Q: What does HSE06@PBE give for Cd4Se2STe (space group Pmm2) (uniaxially strained by +3% along [100])?
A: The computed bandgap is 1.21 eV.

Q: What does RPBE give for ordered W0.5Mo0.5O2 (space group Cmmm) (uniaxially strained by -1.5% along [010])?
A: The computed bandgap is 0.00 eV.

Q: What does DFT (LDA) give for Pd3Ni3GeSi2 (space group P-6) (at 12 GPa)?
A: The computed bandgap is 0.00 eV.

Q: What does HSE06@PBE give for YOI (space group P4/nmm) (fixed BiOI cell)?
A: The computed bandgap is 4.48 eV.

Q: What does r²SCAN+rVV10 give for high-temperature hexagonal CuCsCl3?
A: The computed bandgap is 0.00 eV.
When CuCsCl3 (perovskite) is measured, the optical gap is 2.2 eV (film, direct, UV-Vis Tauc plot).

Task: estimate the GLLB-SC result for Cd2HgF6 (cadmium mercury fluoride) (space group C2/m).
Answer: computed bandgap 4.80 eV

Q: What does HSE06@PBE give for ordered Cs0.5Li1.5S (space group P-3m1) (under biaxial strain of -1% in the (0001) plane)?
A: The computed bandgap is 3.59 eV.

Task: estimate the DFT-r2SCAN result for Sr3Nb2S7 (strontium niobium sulfide) (space group C2/m) (at 1 GPa).
Answer: computed bandgap 0.00 eV

Task: estimate the DFT-HSE06 result for HfPdTe4 (hafnium palladium telluride) (space group P2/m).
Answer: computed bandgap 0.00 eV

Q: What does LDA+SOC give for B2 RuTi (space group Pm-3m)?
A: The computed bandgap is 0.00 eV.
Measurements on it find a band gap of 0 eV (B2, a metal, no gap).

Q: What does HSEsol give for CdO (cadmium oxide) (space group P4/nmm)?
A: The computed bandgap is 0.00 eV.
As measured, CdO (rocksalt, Fm-3m) has a band gap of 0.84 eV (300 K, indirect).

Q: What does DFT-PBEsol give for Ge4N4OS (space group Cm) (under biaxial strain of -3% in the (001) plane)?
A: The computed bandgap is 2.90 eV.

Q: What does DFT-PBEsol give for InGa2AlO6 (space group R3) (+3% uniaxial strain along [1-100])?
A: The computed bandgap is 2.45 eV.

Task: estimate the PW91 result for a nanosheet of InAsSTe2 (remark: doubtful: the gap is so narrow that the bands may be crossed or inverted).
Answer: computed bandgap 0.04 eV

Task: estimate the PBE0 result for the Ba-Mg-Bi compound BaMg2Bi2 (space group P-3m1) (under biaxial strain of -1.5% in the (0001) plane).
Answer: computed bandgap 1.66 eV

Q: What does DFT-HSE06 give for BaSrTi2O6 (barium strontium titanium oxide) (space group P4/mmm) (at 3 GPa)?
A: The computed bandgap is 3.15 eV.
Measurements on Ba0.5Sr0.5TiO3 (alloy, Pm-3m) find an optical gap of 3.05 eV (film, spin-coated at 5500 rpm on Si(100), annealed 850 C, reflectance Tauc plot).